{"formula": "cubic Al4PN3", "sg": "#215", "xc": "PET-OMat-S (machine-learned potential)", "formation energy from the elements [eV/atom]": -0.97}
{"formula": "monoclinic TaScS6", "sg": "#6", "xc": "r2SCAN meta-GGA", "remark": "doubtful: it includes the strain energy of another functional's geometry", "formation energy from the elements [eV/atom]": -1.15}
{"formula": "AgTcO4", "sg": "I41/a", "xc": "r2SCAN meta-GGA", "remark": "doubtful: it includes the strain energy of another functional's geometry", "formation energy from the elements [eV/atom]": -1.22}
{"formula": "BiSb3PO4Cl", "sg": "Cm", "xc": "DFT (PBE)", "formation energy from the elements [eV/atom]": -0.91}